TiCuNiGa (F-43m, #216) was studied in DFT (r2SCAN), where its elastic stiffness coefficient c44 equals 105.3 GPa and its polycrystalline Poisson's ratio ν (Hill average) equals 0.347.

Sn2PbSi5 (Cmm2, #35) (on the lattice of Sn2GeSi5) was studied in DFT-PBEsol, where its calculated energy band gap equals 0.0 eV.

Within hybrid DFT (HSE06), SnTa2O6 (C2/c, #15) is found to have a calculated Eg (direct) of 3.018 eV and a median optical excitation energy of 7.236 eV.

SrAl2SnO6 (P-3m1, #164) was studied in vdW-DF3-opt2 (remark: doubtful), where its harmonic average of the effective mass of holes over crystal directions equals 3.697 mₑ.